{"compound": "C8H4MnO4", "space_group": "P2/c", "method": "r2SCAN+rVV10", "elastic stiffness constant C11 [GPa]": 53.9, "elastic stiffness constant C12 [GPa]": 12.3, "elastic stiffness constant C13 [GPa]": 28.7, "elastic stiffness constant C22 [GPa]": 26.3, "elastic stiffness constant C23 [GPa]": 9.1, "elastic stiffness constant C33 [GPa]": 50.0}
{"compound": "CeCo2Al8", "space_group": "Pbam, No. 55", "method": "r2SCAN meta-GGA", "Fermi-level DOS projected onto Ce 5d orbitals (per eV per Ce atom)": 0.49, "Fermi-level DOS projected onto Ce 4f orbitals (per eV per Ce atom)": 0.94, "Fermi-level DOS projected onto Co 3d orbitals (per eV per Co atom)": 0.55, "Fermi-level DOS projected onto Al 3p orbitals (per eV per Al atom)": 0.16}
{"compound": "Ba3Ca4Au4", "space_group": "Immm", "method": "r2SCAN meta-GGA", "L* value": 84, "CIELAB a*": -1, "b* value": 6, "colour coordinate C* (CIELAB)": 7}
{"compound": "ordered ZrFeRhGa0.5Al0.5", "space_group": "P-4m2, No. 115", "method": "r2SCAN meta-GGA", "magnetization M [μB/atom]": 0.00}
{"compound": "K2InVCl6", "space_group": "P-1, No. 2", "method": "HSE06 hybrid DFT", "largest magnitude of the magnetisation integrated over one V-centred atomic sphere [μB]": 1.76}
{"compound": "Rb4VTe4", "space_group": "P42/nmc, No. 137", "method": "r2SCAN+rVV10", "magnetic moment on the vanadium atom [μB]": 1.20, "magnetic moment on the tellurium atom [μB]": -0.04}
{"compound": "Ba2ZnTeO6", "space_group": "Fm-3m, No. 225", "method": "r2SCAN meta-GGA", "electric field gradient Vzz at Ba [×10²¹ V/m²]": 0.00, "electric field gradient Vzz at Zn [×10²¹ V/m²]": 0.00, "electric field gradient Vzz at Te [×10²¹ V/m²]": 0.00, "electric field gradient Vzz at O [×10²¹ V/m²]": 13.0, "EFG asymmetry parameter η at the O site": 0.00, "O quadrupolar coupling magnitude [MHz]": 8.07}
{"compound": "C15H15Br2Cu2N3O3", "space_group": "P-1", "method": "HSE06 hybrid DFT", "theoretical smallest valence-to-conduction band separation at the same k-point [eV]": 2.29, "bandgap calculated with spin–orbit coupling (SOC) [eV]": 2.28}